First-principles data

When the reaction SiCl4 → SiCl3* + Cl* (opening one of the surface's Si-O bonds) on dried amorphous SiO2, with strained, exposed Si and 1.4 free OH per nm² (1.45 nm² cell, gas at 10 Pa) is calculated with transition-state theory on ωB97M-V//r2SCAN+rVV10 (remark: r2SCAN+rVV10 missed its lab check on sticking probabilities; one patch of a glass that a learned potential made; the slab has a lower form), the Arrhenius activation energy of the reaction from the adsorbed state (250 °C) is 0.69 eV, the log10 of the rate constant of the reaction from the adsorbed state in s⁻¹ (250 °C) is 5.1, the log10 of the reverse rate constant in s⁻¹ (250 °C) is -2.1 and the log10 of the forward rate per site in s⁻¹, ignoring the reverse reaction (250 °C) is -1.6.

When oxygen vacancy in amorphous In–Ga–Zn–O (In:Ga:Zn = 2:1:2) (E_F at CBM, ½O2 as reference state, 161-atom structure no. 1) is calculated with r²SCAN (remark: a learned potential made the glass; not checked against measurements; corrected for the glass's own relaxation), the lowest formation energy plus long-range migration barrier (charge +2) is 2.70 eV.

When gaseous SnMe3Br (name: bromotrimethyltin) is calculated with ωB97X-D3(BJ), the Sn-C distance (center to ligand) is 2.121 Å, the Sn-Br distance is 2.487 Å, the Br-Sn-C angle is 105 degrees and the C-Sn-C angle is 113 degrees.

When an I atom (bonded to Si, and to Ga of the surface) of intact adsorbed SiH2I2 on bare a-InGaZnO4 (0.86 nm⁻² coverage) is calculated with HSE06 ΔSCF on r2SCAN+rVV10 geometries (remark: not checked against measurements; one small patch, and a learned potential made the glass; at best metastable, as a reacted form is lower), the core-level I 3d5/2 binding-energy shift (relative to I bonded to Si in gaseous SiH2I2) is -1.10 eV.

When the reaction CCHCHC* → CCHCC* + H* on Mo(110) is calculated with rev-vdW-DF2, the C-H distance in the transition state (breaking bond) is 1.43 Å, the magnitude of the transition state's imaginary frequency (rigid slab) is 772 cm-1, the net Bader charge on the adsorbate in the transition state is -2.01 e and the zero-point correction to the forward barrier is -0.14 eV.

When the gas-phase reaction between NbCl5 and CH3 yielding NbCl4 and CH3Cl by abstraction is calculated with transition-state theory with Eckart tunneling on PW6B95-D3(BJ)//ωB97X-D3(BJ) (remark: not checked against measurements), the log10 of the rate constant in cm³ molecule⁻¹ s⁻¹ (100 °C, high-pressure limit) is -13.6, the log10 of the rate constant in cm³ molecule⁻¹ s⁻¹ (200 °C, high-pressure limit) is -13.4, the log10 of the rate constant in cm³ molecule⁻¹ s⁻¹ (300 °C, high-pressure limit) is -13.2 and the log10 of the rate constant in cm³ molecule⁻¹ s⁻¹ (400 °C, high-pressure limit) is -13.0.

When gaseous TaOI2⁺ (singlet, cation of: diiodooxotantalum) is calculated with ωB97X-D3(BJ), the zero-point energy is 0.126 eV.

When interstitial Si in Hf2Si (I4/mcm) is calculated with r²SCAN (remark: not checked against measurements), the migration volume (along c) is 2.2 Å³, the Vineyard attempt frequency (along c) is 1.6 THz and the magnitude of the saddle's imaginary frequency (along c) is 2.5 THz.

When the isolated neutral Ar–Tl diatomic system (lowest state found, referenced to the free atoms) is calculated with scalar-relativistic ωB97M-V (remark: not checked against measurements; lacks spin-orbit coupling, which matters here), the interaction energy (1.6 Å apart) is 18.78 eV, the interaction energy (1.8 Å apart) is 9.388 eV, the interaction energy (2 Å apart) is 4.745 eV, the interaction energy (2.2 Å apart) is 2.393 eV, the interaction energy (2.4 Å apart) is 1.182 eV and the interaction energy (2.6 Å apart) is 0.559 eV.

We ran r2SCAN-D4//PBE0-D3(BJ) on the gas-phase reaction MnCp2 + HF → MnCpF + CpH (remark: not checked against measurements; the saddle lies below the separated products; a ground state's spin is unsure; the reactants first form a complex; the barrier from the reactants' complex may be much higher) and found that its activation enthalpy at 298 K (one step, from separated reactants) is -27.3 kJ/mol.

When the gas-phase reaction Al(nBu)Cl2 → AlHCl2 + C4H8 (C4H8: 1-butene) is calculated with transition-state theory on r2SCAN-D4//PBE0-D3(BJ) (remark: not checked against measurements; the saddle lies below the separated products), the log10 of the high-pressure rate constant in s⁻¹ (200 °C) is -0.6, the log10 of the high-pressure rate constant in s⁻¹ (300 °C) is 1.8 and the log10 of the high-pressure rate constant in s⁻¹ (400 °C) is 3.5.

We ran HSE06-D3(BJ)//r2SCAN+rVV10 on the reaction Mg* + 2 CH3OH(g) → Mg vacancy holding 2 H + Mg(OCH3)2(g) at a top Mg atom (originally bonded to 5 O) on MgO (100) surface, no adsorbates (1.41 nm² supercell) (remark: r2SCAN+rVV10 missed its lab check on which materials etch) and found that its overall reaction energy per atom removed is 3.11 eV.

When Al at the coincidence interface of Ru(0001) with Al-terminated α-Al2O3(0001) (0.76 nm² of interface per solute atom, surface cell ratio 3:1, relative rotation 30°, residual Al2O3 strain -1.6% / -1.6%) is calculated with r²SCAN (remark: not checked against measurements; an idealized interface, with no sites tried inside the Al2O3; the cell's two interfaces act on each other across the thin layer), the segregation energy from a substitutional site in bulk Ru (negative if bound) (most stable site) is -0.67 eV.

We ran GGA-PBEsol on polar orthorhombic (Pca21) Hf0.5Zr0.5O2 with Ce on 6.25% of the cation sites ((001) film at +2% biaxial strain, one quasi-random Hf15Zr15Ce2O64 cell, single domain, axis 1 the long one and 3 along the polarization as counted from fluorite) (remark: not checked against measurements) and found that its piezoelectric constant d33,f of a clamped film (along its normal) is -6.47 pm/V.

When the gas-phase ligand exchange CuCl + Al(N(CH3)2)3 → Cu(N(CH3)2) + Al(N(CH3)2)2Cl is calculated with PBE0-D3(BJ)//ωB97X-D3(BJ) (remark: not checked against measurements), the reaction enthalpy at 298 K is 62.4 kJ/mol.

When the product complex of the gas-phase protolysis Rh(Me-amd)(CO)2 + CH3OH → Rh(CH3O)(CO)2 + HMe-amd (singlet; HMe-amd: N,N'-dimethylacetamidine, Me-amd: N,N'-dimethylacetamidinate) is calculated with PW6B95-D3(BJ)//ωB97X-D3(BJ) (remark: not checked against measurements), the enthalpy at 298 K relative to the separated reactants is -36.8 kJ/mol.